First-principles data

According to r²SCAN+rVV10, polar Pca2₁ HfO₂ with cation-site fractions of 3.12% La and 3.12% V (cell and ions relaxed to zero stress, single Hf₃₀LaVO₆₄ SQS cell) has an O effective coordination number of 3.3 and a d_mean(O), bond length of 2.116 angstrom.
At the r²SCAN+rVV10 level, polar orthorhombic (Pca21) ZrO2 with Sc on 6.25% of the cation sites and W on 3.12% of the cation sites (stress-free, one quasi-random Zr29Sc2WO64 cell) shows an O effective coordination number of 3.3 and a d_mean(O), bond length of 2.133 angstrom.